DFT results

- orthorhombic Sr2In2O5 in Ima2, no. 46, lattice parameters set to Ba2In2O5 values: optB88-vdW me* 0.25 mₑ
- trigonal Al4SeS3 in P3m1, no. 156: PBEsol me* 0.51 mₑ
- monoclinic AuInS3 in C2/c, no. 15: PBEsol me* 0.51 mₑ
- trigonal ScIn2N3 in P3m1, no. 156: PBEsol me* 0.13 mₑ
- tetragonal Pb3Zr2O7 in I4/mmm, no. 139, under 12 GPa pressure: r2SCAN me* 0.42 mₑ
- tetragonal LaZnPO in P4/nmm, no. 129: PW91 me* 0.25 mₑ
- trigonal YInGa2O6 in P-3m1, no. 164, biaxially strained by -1.5% in the (0001) plane: LDA me* 0.29 mₑ
- rhombohedral Zn2HfSnO6 in R3, no. 146: r2SCAN me* 0.30 mₑ
- monoclinic Cd3ZnS4 in Cm, no. 8, +1.2% [100] uniaxial strain: r2SCAN me* 0.16 mₑ
- cubic K2CuBiCl6 in Fm-3m, no. 225: PBEsol me* 0.38 mₑ
- monoclinic Mg5Ge3O8 in Cm, no. 8, under 1 GPa pressure: GLLB-SC me* 0.65 mₑ
- tetragonal Ga5P2As2Sb in I-4m2, no. 119: r²SCAN+rVV10 me* 0.09 mₑ
- Mg3PAs in Cmme: r2SCAN me* 0.30 mₑ
- orthorhombic BaSrZr2O6 in Imm2, no. 44, (010) in-plane biaxial strain of -3%, no out-of-plane cell relaxation: revPBE me* 0.69 mₑ
- MgZnO2 in P3m1, -1% uniaxial strain along [0001]: PBE me* 0.27 mₑ
- orthorhombic Na2SrCdSb2 in Pmc2_1, no. 26: PBEsol (remark: doubtful: the gap is so narrow that the bands may be inverted) me* 0.04 mₑ
- tetragonal Cs2FI in P4/mbm, no. 127: PBEsol me* 0.36 mₑ
- orthorhombic CrO3 in Ama2, no. 40, (001) in-plane biaxial strain of -3.6%, no out-of-plane cell relaxation: r²SCAN+rVV10 (remark: doubtful: the k-points may have missed a band edge, or a crossing of bands) me* 4.78 mₑ
- trigonal GaAlN2 in P3m1, no. 156, biaxially strained by -1.5% in the (0001) plane: revPBE+D3(BJ) me* 0.25 mₑ
- rhombohedral Mg2CdZn2O5 in R3m, no. 160: PBE me* 0.21 mₑ
- hexagonal In2SeS in P-6m2, no. 187: LDA me* 0.07 mₑ
- trigonal Ga4TeSe2S in P3m1, no. 156: PBE+D3 me* 0.11 mₑ
- orthorhombic Mg7SSe6 in Imm2, no. 44: PBE+D3(BJ) me* 0.20 mₑ
- beta-Li2TiO3 in C2/c, +2% biaxial strain in the (100) plane, other dimensions held: PBEsol (remark: doubtful) me* 1.80 mₑ
- orthorhombic Hg2TeO3 in Pma2, no. 28: r²SCAN+D3(BJ) me* 0.65 mₑ
- tetragonal AlVO4 in I-4m2, no. 119: PBE (remark: doubtful) me* 0.45 mₑ
- tetragonal TiS2 in I-42d, no. 122, under 0.5 GPa pressure: PBEsol me* 1.27 mₑ; vs lab value: TiS2 (C6, P-3m1): electron mass 1.5 m_e (single crystal, 9e+20 carriers per cm³, 298 K, n-type, Ti-rich)
- monoclinic Sc3In2N5 in C2/m, no. 12, +0.5% [001] uniaxial strain: PBE (remark: doubtful: the differences between the cells may be largely numerical noise or rounding) me* 0.52 mₑ
- MgCd2ZnO4 in R3m: PBEsol (remark: doubtful: the gap is so narrow that the bands may be inverted) me* 0.08 mₑ
- hexagonal WMoS4 in P-6m2, no. 187, +2% [11-20] uniaxial strain: GFN1-xTB (tight binding) (remark: doubtful: it relaxed to a cell whose proportions differ from the given one's by over 8%) me* 0.83 mₑ
- Ga3AlP4 in P3m1, +2% uniaxial strain along [0001], other dimensions held: PBEsol me* 0.29 mₑ
- 8H-SiC: r2SCAN me* 0.38 mₑ; vs lab value: SiC (α, P63mc): electron mass 0.6 m_e (averaged effective mass)